Simulation summary

According to RPBE on r2SCAN geometries, dissolved Ni in NbSi2 in P6222 (rich limits set by the pure elements or spontaneous vacancies, ignoring other compounds) (remark: the same calculation in r2SCAN missed its lab check) has an equilibrium activation energy of diffusion by Si vacancies, from its most stable site (Nb-rich) of 2.22 eV and an equilibrium activation energy of diffusion by Si vacancies, from its most stable site (Si-rich) of 3.18 eV. According to rev-vdW-DF2, adsorbed SiH₃SiHSiH₃ on the mixed Ru/Si-terminated (110) surface of CsCl-type RuSi with a precoverage of 12.3 O atoms per nm² (periodic surface cell of 0.97 square nanometres) (remark: the surface itself rearranges; the layer rearranges into a lower form than its reference; the search may have missed a lower arrangement of the layer; may include a further rebuilding of the surface) has a shortest bond from adsorbate Si to surface Ru of 2.51 Å, a shortest bond from adsorbate Si to surface Si of 2.62 Å, a shortest bond from adsorbate H to surface Ru of 1.78 Å, a longest Si-H bond length within the adsorbate of 1.64 Å and a longest Si-Si bond length within the adsorbate of 2.39 Å. According to RPBE on r2SCAN geometries, one impact of a neutral 5 eV F atom on rearranged amorphous SiO₂ with F (at normal incidence, lateral offsets 0.56 Å from F (1.4 Å down from the top) and 0.92 Å from Si (2.3 Å down from the top), surface at 0 K, at F_max on the projectile) (remark: not checked against measurements; one trajectory, not a mean; a learned potential made the glass) has a potential energy (relative to the slab at rest and the projectile far away) of 2.40 eV. According to HSE06, a tantalum-for-indium substitution in zinc-blende InP (lowest-energy configuration for each charge state) has a change in formation energy at a hydrostatic volume change of -1.5% (charge +1, Fermi level at the valence band top) of -19 meV, a change in formation energy at a hydrostatic volume change of +1.5% (charge +1, Fermi level at the valence band top) of 19 meV, a change in formation energy at -2% biaxial strain in the (001) plane in the most favourable orientation (charge +1, Fermi level at the valence band top) of 10 meV, a change in formation energy at +2% biaxial strain in the (001) plane in the most favourable orientation (charge +1, Fermi level at the valence band top) of 119 meV, a change in formation energy at -1% strain under uniaxial stress along [110] in the most favourable orientation (charge +1, Fermi level at the valence band top) of 36 meV and a change in formation energy at +1% strain under uniaxial stress along [110] in the most favourable orientation (charge +1, Fermi level at the valence band top) of 32 meV. According to r2SCAN on HSE06 geometries, a technetium-for-aluminum substitution in alpha-Al₂O₃ in R3̄c (charge -1, spin 1/2, about C3 symmetry, nucleus: Al with 6 O at 1.87 to 1.98 Å, 2.65 Å from the atom with the most spin) (remark: the isotropic part lacks core polarization) has an isotropic ²⁷Al hyperfine coupling a of -6.60 MHz and an axial ²⁷Al hyperfine coupling b (A∥ = a + 2b) of 1.02 MHz. At the optB86b-vdW level, a 3-layer stack of α-In2Se3-type In2S3 (fourfold side down) in AbBcA BaAcB AbBcA stacking (anion positions in capital letters, lowest atomic plane first) (remark: not checked against measurements) shows a lattice constant (fixed at the lone layer's) of 3.882 Å. At the r2SCAN level, a Ga atom (bonded to 5 O at 1.91 to 2.06 Å) in amorphous Ga-Zn mixed oxide with a molar Ga-to-Zn ratio of 5:1 (quenched, defect-free, sample ID 4) (remark: such values missed their lab check; a learned potential made the glass) shows a quadrupole coupling C_Q of ⁷¹Ga of -5.7 MHz and a field-gradient asymmetry η of 0.39. At the HSE06 level, Fe on Si's site near the interface of pseudomorphic Si0.75Ge0.25 on Si(001) (in Si₀.₇₅Ge₀.₂₅, 2.1 Å from interface 1, bonded to 4 Si atoms) (remark: one site in one model; shallow levels aren't counted) shows a stable charge with the Fermi level at the VBM of Si0.75Ge0.25 of 0.00 e and a stable charge with the Fermi level at the CBM of Si0.75Ge0.25 of -2 e. At the rev-vdW-DF2//r2SCAN+rVV10 level, the reaction O-Ti(NMe2)3* + H2O → O-Ti(NMe2)2(OH)* + HNMe2 (co-reactant's ligand exchange; following O-H* + Ti(NMe2)4 → O-Ti(NMe2)3* + HNMe2; the grafted Ti is bonded to two O and one OH of the surface) on amorphous Ta₂O₅ surface bearing 4.7 OH groups per nm² (1.27 nm² simulation cell) (remark: not checked against measurements; one patch of a glass that a learned potential made; other bonds change too) shows a reaction energy (from the separated reactants to the separated products) of -0.45 eV, a reaction energy (from the separated reactants to the adsorbed products, before desorption) of -1.07 eV and a desorption energy of the gaseous product of 0.62 eV. According to harmonic transition-state theory on optB88-vdW//rev-vdW-DF2, the reaction CH3CH(CH3)OH* → CH3CH(CH2)OH* + H* on Rh(111) precovered with 2.5 Me-amd per nm² (1.57 nm² cell, Me-amd: N,N'-dimethylacetamidinate) (remark: the same calculation in rev-vdW-DF2 missed its lab check on clean surfaces' barriers; any barrier to entering the layer is left out; may be too fast, as any rise to the separated fragments isn't counted) has a log10 of the reaction probability per collision from the gas (300 °C, if the layer doesn't block it) of -2.5. According to transition-state theory with Eckart tunneling on ωB97M-V//ωB97X-D3(BJ), the gas-phase reaction Hf(MeCp)2(CH3)2 + Si(OH)(CH3)(OSiH3)2 → Hf(OSi(CH3)(OSiH3)2)(MeCp)(CH3)2 + MeCpH (second reactant: a molecular model of a silanol beside a methyl; surface modeled: a low-k organosilicate; MeCpH: 1-methylcyclopentadiene) (remark: not checked against measurements; part of the path wasn't followed, so the barrier may be higher) has a log10 of the reaction probability per collision (100 °C, high-pressure limit) of -14.7, a log10 of the reaction probability per collision (200 °C, high-pressure limit) of -13.4, a log10 of the reaction probability per collision (300 °C, high-pressure limit) of -12.5 and a log10 of the reaction probability per collision (400 °C, high-pressure limit) of -11.8. According to harmonic transition-state theory on r2SCAN+rVV10//rev-vdW-DF2, SiH(CH₃)₃* → Si(CH₃)₃* + H*, Ir(111), 2.5 Me-amd nm⁻² precoverage (1.61 nm² cell, Me-amd: N,N'-dimethylacetamidinate) (remark: the same calculation in rev-vdW-DF2 missed its lab check on clean surfaces' barriers; the path may rise further; only an estimate, as no saddle converged; may be too fast, as any rise to the separated fragments isn't counted) has a log10 of the forward rate constant in s⁻¹ (200 °C) of 11.7, a log10 of the forward rate constant in s⁻¹ (300 °C) of 11.8, a log10 of the forward rate constant in s⁻¹ (400 °C) of 11.9 and a log10 of the reaction probability per collision from the gas (300 °C, if the layer doesn't block it) of -0.1. At the RPBE level, Mn substituting for Ru at the coincidence interface of RuAl(110) with Ta-terminated WC-type TaN(0001) (one solute atom per 1.51 nm², matched at 6:10 surface cells, rotated by 24.7°, TaN strained by 1.6% and -0.5%) (remark: not checked against measurements; an idealized interface, with no sites tried inside the TaN) shows a segregation energy from a substitutional site in bulk RuAl (negative if bound) (most stable site) of 0.09 eV. At the r2SCAN level, an O atom (of a hydroxyl; neighbours Zn at 2.07 Å (which has 3 O), In at 2.24 Å (6 O), Zn at 2.25 Å (5 O); H at 0.966 Å; 0.97 Å from the defect) at interstitial H (charge -1; as a hydroxyl; nearest metals Zn at 2.6 Å, Zn at 2.7 Å, In at 2.7 Å, Ga at 3.0 Å and Zn at 3.2 Å) in In-Ga-Zn oxide (amorphous, 2:1:2 metal atomic ratio) (remark: not checked against measurements; a learned potential made the glass; it may ionize in a larger cell; metals trap two of the electrons, and in HSE06 such forms are almost never as stable as charge +1; includes a lasting rearrangement of the glass; without the cell's charged background, about 0.2 eV higher per unit of positive charge; with the core hole its sign may differ) shows an initial-state O 1s binding-energy shift (relative to its element's mean in the defect-free film) of 0.60 eV and an initial-state O 1s binding-energy shift (relative to the same atom without the defect) of 1.03 eV. According to ωB97X-D3(BJ), the transition state of the gas-phase protolysis Ru(Me-amd)2(CO)2 + N2H4 → Ru(Me-amd)(NH2NH)(CO)2 + HMe-amd (singlet path; HMe-amd: N,N'-dimethylacetamidine, Me-amd: N,N'-dimethylacetamidinate) has a H-N distance (forming bond) of 1.19 Å and a H-N Mayer bond order (forming bond) of 0.59. At the r2SCAN level, the nearest metal to an H on metal at an O vacancy holding one H (charge -1; with two electrons trapped on metals) in In-Ga-Zn oxide (amorphous, 2:1:1 metal atomic ratio) (remark: such values missed their lab check, which had only other elements; a learned potential made the glass; most sites may ionize in a larger cell; some sites include a lasting rearrangement of the glass; most sites are probably less stable than at charge +1) shows a size of the quadrupole coupling C_Q of ¹¹⁵In (mean over 10 sites where that is In) of 290 MHz, a size of the quadrupole coupling C_Q of ¹¹⁵In (lowest of 10 sites where that is In) of 155 MHz, a size of the quadrupole coupling C_Q of ¹¹⁵In (highest of 10 sites where that is In) of 420 MHz, a scatter (1σ) of the size of the quadrupole coupling C_Q of ¹¹⁵In (over 10 sites where that is In) of 102 MHz, a size of the quadrupole coupling C_Q of ¹¹⁵In (mean over the 6 sites where it's bonded to 4 O and 1 H) of 313 MHz and a size of the quadrupole coupling C_Q of ¹¹⁵In (mean over the 4 sites where it's bonded to 5 O and 1 H) of 256 MHz. According to HSE06 + one-dimensional multiphonon theory, a complex of a carbon-for-oxygen substitution and an oxygen monovacancy in baddeleyite-type HfO₂ (at O sites with 4 Hf neighbors (average 2.20 Å) and 3 Hf neighbors (average 2.08 Å), spin moment 0 μB in the 0 charge state and 1 μB in the -1 charge state) (remark: from an extrapolated curve; other routes probably dominate; such values missed their lab check badly, and real capture can be far faster) has a direct multiphonon capture cross-section at 300 K (electron capture at charge 0) of 3.7e-16 cm², a direct multiphonon capture cross-section at 150 K (electron capture at charge 0) of 5.3e-16 cm², a direct multiphonon capture cross-section at 450 K (electron capture at charge 0) of 2.8e-16 cm², a direct multiphonon capture coefficient at 300 K (electron capture at charge 0) of 3.4e-09 cm³/s and an activation energy of the capture cross-section near 300 K (electron capture at charge 0) of -0.02 eV. According to RPBE//rev-vdW-DF2, the step NH₃* → NH₂* + H* on DMPD-precovered Ru(101̄5) (1.2 DMPD/nm²) (1.69 nm² cell, dmpd: 2,4-dimethylpentadienyl) has an activation barrier from the adsorbed reactant of 1.12 eV and a reverse activation barrier from the separately adsorbed products of 1.61 eV. At the rev-vdW-DF2 level, Si₂Cl₆ adsorbed at 3.2 N(CH₃)₂ nm⁻² precoverage on the Si-terminated tetragonal MoSi₂(112) surface (periodic surface cell of 1.24 square nanometres) (remark: this method missed its lab check on clean surfaces) shows an adsorption energy (negative if bound) of -0.58 eV and a change in adsorption energy from the clean surface (positive if weaker) of 0.00 eV. At the HSE06 level, a rhodium-for-silicon substitution in zircon-type HfO₄Si shows a distance from the Rh atom to its nearest neighbour, O (charge -1) of 1.87 Å, a displacement of the Rh atom from the lattice site (charge -1) of 0.29 Å, a distance from the Rh atom to its nearest neighbour, O (charge -2) of 1.91 Å, a displacement of the Rh atom from the lattice site (charge -2) of 0.58 Å, a distance from the Rh atom to its nearest neighbour, O (charge -3) of 1.97 Å and a displacement of the Rh atom from the lattice site (charge -3) of 0.75 Å. According to harmonic transition-state theory on r2SCAN+rVV10//rev-vdW-DF2, the reaction AlH(N(CH3)2)* → Al(N(CH3)2)* + H* on Al-terminated NiAl(100) (remark: the same calculation in rev-vdW-DF2 missed its lab check on barriers) has a log10 of the forward rate constant in s⁻¹ (200 °C) of 9.2, a log10 of the forward rate constant in s⁻¹ (300 °C) of 9.9, a log10 of the forward rate constant in s⁻¹ (400 °C) of 10.5 and a log10 of the backward rate constant in s⁻¹ (300 °C, per site at unit coverages) of 8.6. According to RPBE ΔSCF on r2SCAN+rVV10 geometries, an F atom (in F2HN, which has no bond to the surface; bonded to N; one of 2 alike) of reacted NF3 (split into F2HN (with H from the slab, with no bond to the surface) and F (on Ti)) on NH-terminated TiN(111) (1 ML of NH on the sites of the next N layer) (θ = 1.08 nm⁻²) (remark: its lab check passed, but had no case like this; an idealized termination; other products may be lower; a charge-transfer final state, so the main line may lie higher) has a core-level F 1s binding energy (from the Fermi level, calibrated to one measured line) of 686.36 eV. According to r2SCAN, the O atom (of those within 4 Å) whose 1s level changes most at an O vacancy (charge 0) in In-Ga-Zn oxide (amorphous, 1:3:6 metal atomic ratio) (remark: such values missed their lab check; a learned potential made the glass; some sites may ionize in a larger cell; some sites include a lasting rearrangement of the glass) has a size of the quadrupole coupling C_Q of ¹⁷O (mean over the 9 sites where it's bonded to 1 Ga and 3 Zn) of 2.98 MHz, a size of the quadrupole coupling C_Q of ¹⁷O (mean over the 5 sites where it's bonded to 1 In, 1 Ga and 2 Zn) of 2.61 MHz and a size of the quadrupole coupling C_Q of ¹⁷O (mean over the 3 sites where it's bonded to 1 In and 3 Zn) of 3.39 MHz. According to r2SCAN+rVV10, the reaction Sn-O + H2O → Sn-OH + H-O of one molecule with one Sn-O bond in SnO₂ with an amorphous structure (post-reaction configuration for one typical 2.05 Å bond, original first shell of the attacked Sn: 6 O, of the leaving O: 3 Sn at 102° and 130° to the bond) (remark: a learned potential made the glass; other bonds change too; the attacked bond doesn't fully break) has a distance from the attacked Sn to the leaving O of 2.28 Å, a distance from the attacked Sn to the molecule's O of 2.27 Å, a distance from the molecule's O to the transferred H of 2.18 Å and a distance from the leaving O to the transferred H of 1.00 Å. According to r2SCAN, a complex of a titanium-for-hafnium substitution and an yttrium-for-zirconium substitution in HfO₄Zr in Pc (defect with net charge -1 in the polar orthorhombic polymorph, (001) planes occupied alternately by hafnium and zirconium) (remark: such values missed their lab check) has an initial-state O 1s binding-energy shift from the perfect crystal (one atom 0.9 Å from the defect's centre) of -0.11 eV, an initial-state O 1s binding-energy shift from the perfect crystal (one atom 2.1 Å from the defect's centre) of 0.20 eV, an initial-state O 1s binding-energy shift from the perfect crystal (one atom 2.2 Å from the defect's centre) of -0.35 eV, an initial-state O 1s binding-energy shift from the perfect crystal (one atom 2.6 Å from the defect's centre) of -0.20 eV, an initial-state O 1s binding-energy shift from the perfect crystal (one atom 2.7 Å from the defect's centre) of -0.04 eV and an initial-state O 1s binding-energy shift from the perfect crystal (one atom 2.8 Å from the defect's centre) of -0.27 eV. According to r2SCAN-D4//ωB97X-D3(BJ), the product complex of the gas-phase protolysis Ir(CH2CHCHCH2)Cp + CH3OH → Ir(CH2CHCHCH2)(CH3O) + CpH (total electron spin 0) (remark: not checked against measurements) has an enthalpy at 298 K relative to the separated reactants of 51.8 kJ/mol. At the HSE06 level, a Ge3≡Ge• dangling bond near the GeO₂/Ge(001) interface, model 2 (0.2 Å into the Ge from interface 2, total charge 0, reaction: Ge• + H2 → Ge-H + H) (remark: one path at one site in one model; not checked against measurements) shows a reaction energy from separated reactants to separated products of 1.51 eV. At the r2SCAN+rVV10//rev-vdW-DF2 level, solid Sc(C12H22NO2)3 (C12H22NO2 has SMILES CCC(C=C([O-])C(C)(C)C)=NCCOC) (molecular solid in P21/c, primitive cell of 4 formula units, assumed to pack like the corresponding erbium compound) (remark: the same calculation in rev-vdW-DF2 missed its lab check on differences between like compounds) shows a static sublimation energy (no vibrations) of 198.4 kJ/mol and a sublimation enthalpy at 298 K (estimated as the static energy minus 2RT) of 193.4 kJ/mol. According to LAK on r2SCAN geometries, an O atom (bonded to 2 In and 1 Ga; to 2 In, 1 Ga and 1 Zn without the defect; 3.23 Å from the defect) at an O vacancy with one H 3.4 Å away (charge -1; as H on metal; the missing O was bonded to 2 In, 1 Ga and 1 Zn; the metals nearest to the vacant site are In at 1.5 Å, In at 1.8 Å, In at 2.6 Å, In at 2.8 Å and Ga at 3.4 Å) in In-Ga-Zn oxide (amorphous, 2:3:1 metal atomic ratio) (remark: such values missed their lab check; a learned potential made the glass; metals trap two of the electrons, and in HSE06 such forms are almost never as stable as charge +1) has a quadrupole coupling C_Q of ¹⁷O of 3.94 MHz. According to r2SCAN+rVV10, a shorted capacitor of polar (Pca21) ZrO2 (111) between Ru(0001) electrodes (6 cation planes thick, hcp Ru strained to fit the film, abrupt single-domain model, polarization counted from cubic fluorite, with 1/2 N added for each outermost cation at its top interface) (remark: not checked against measurements) has a difference between the polarities in the two interfaces' mean electron barrier (polarized up minus down) of -0.03 eV, an energy difference between the polarities (polarized up minus down) of -0.45 J/m² and a voltage on the top electrode that makes both polarities equally stable (to first order) of 0.64 V. At the HSE06 on r2SCAN geometries level, an O atom (bonded to 2 In and 1 Ga; 3.94 Å from the defect) at interstitial H (charge +1; as a hydroxyl; nearest metals Ga at 2.3 Å, In at 2.5 Å, Zn at 2.5 Å, In at 2.8 Å and In at 3.4 Å) in glassy InGaZnO₄ (remark: such values missed their lab check; a learned potential made the glass; includes a lasting rearrangement of the glass) shows a quadrupole coupling C_Q of ¹⁷O of 4.11 MHz. According to r2SCAN+rVV10//rev-vdW-DF2, the reaction NiCp2* + H* → Ni(Cp)* + CpH* on Al-terminated Ni2Al3(10-11) (remark: this method puts whole depositions too far uphill) has a reaction energy (each species adsorbed separately) of -3.24 eV.